Within B3LYP-D4/C-PCM with no outer waters, [Hf(CH3O3S)(OH)3(H2O)2](aq) (distorted octahedral, singlet, ligand bound by 1 sulfuryl O; ligand, in any protonation state: methanesulfonate) is found to have a length of the O–H bond to the most positive H atom of 0.971 Å, a ZPE of 359.8 kJ/mol and a coordination number of hafnium of 6.